Simulation summary

Q: What does revTPSS give for SnTi$_3$O$_8$ (space group Immm)?
A: The conduction-band effective mass is 0.83 m0.

Q: What does DFT (LDA) give for a nanosheet of HBiSe$_2$O$_6$ (space group Cc) (3 layers)?
A: The conduction-band effective mass is 1.43 m0.

Task: estimate the DFT (r2SCAN) result for CuI$_2$Br (space group P2$_1$/m).
Answer: conduction-band effective mass 1.76 m0

Q: What does DFT (r2SCAN) give for Ba3Lu4O9 (space group R32)?
A: The conduction-band effective mass is 0.58 m0.

Q: What does hybrid DFT (HSE06) give for Cs3TlK4S4 (space group Pm) (remark: doubtful)?
A: The conduction-band effective mass is 1.34 m0.

Task: estimate the DFT (LDA) result for ordered CdSe$_{0.25}$Te$_{0.75}$ (space group Amm2).
Answer: conduction-band effective mass 0.04 m0

Task: estimate the DFT-PBEsol result for SnRbCsBr$_6$ (space group F$\bar{4}$3m).
Answer: conduction-band effective mass 0.32 m0

Q: What does DFT-PBEsol give for Sn$_2$SrCs$_2$Se$_4$ (space group C2/m)?
A: The conduction-band effective mass is 0.32 m0.

Task: estimate the DFT-PBEsol result for Bi$_3$Ba$_4$LiO$_{12}$ (space group Im$\bar{3}$m).
Answer: conduction-band effective mass 0.26 m0

Task: estimate the BEEF-vdW result for Sr5CaAs4P2 (space group Amm2) (remark: doubtful: the gap is so narrow that the bands may be inverted).
Answer: conduction-band effective mass 0.22 m0

Task: estimate the HSE06+D3(BJ) result for GaAl$_3$S$_4$I$_4$ (space group Cm).
Answer: conduction-band effective mass 0.45 m0

Task: estimate the r²SCAN+SOC result for ZnTl$_2$SiTe$_4$ (space group I$\bar{4}$2m).
Answer: conduction-band effective mass 0.50 m0

Task: estimate the DFT (r2SCAN) result for Cu$_6$Cs$_2$S$_2$TeSe (space group Cm).
Answer: conduction-band effective mass 0.51 m0

Q: What does r²SCAN-L give for ZrAl$_2$PbO$_6$ (space group P$\bar{3}$m1)?
A: The conduction-band effective mass is 1.53 m0.

Q: What does DFT-PBEsol give for a nanosheet of Bi$_2$Sb$_2$S$_3$Se$_3$ (space group Pmc2$_1$) (1 layer)?
A: The conduction-band effective mass is 0.15 m0.

Q: What does DFT (r2SCAN) give for SrCl4 (space group P-1) (remark: doubtful)?
A: The conduction-band effective mass is 1.93 m0.

Task: estimate the r²SCAN+D3(BJ) result for a sheet of ZnTe (space group R-3m) (3 layers).
Answer: conduction-band effective mass 0.11 m0

Task: estimate the DFT (LDA) result for CsRbGeCl3Br (space group Amm2).
Answer: conduction-band effective mass 0.26 m0

Task: estimate the DFT (r2SCAN) result for ScTaO4 (space group P21).
Answer: conduction-band effective mass 2.24 m0

Task: estimate the vdW-DF-cx result for In$_2$SbAsS$_6$Se$_2$ (space group P1).
Answer: conduction-band effective mass 0.41 m0

Q: What does DFT-PBEsol give for Cd6Se4TeS (space group C222) (remark: doubtful: it relaxed to a cell whose proportions differ from the given one's by over 8%)?
A: The conduction-band effective mass is 0.05 m0.

Q: What does DFT (r2SCAN) give for Hg$_2$Cd$_2$ZnSe$_2$Te$_3$ (space group Cm)?
A: The conduction-band effective mass is 0.04 m0.

Task: estimate the HLE16 result for MgCu2In2S5 (space group Cm).
Answer: conduction-band effective mass 0.30 m0

Q: What does DFT (r2SCAN) give for Li3BrI2 (space group Imm2)?
A: The conduction-band effective mass is 0.38 m0.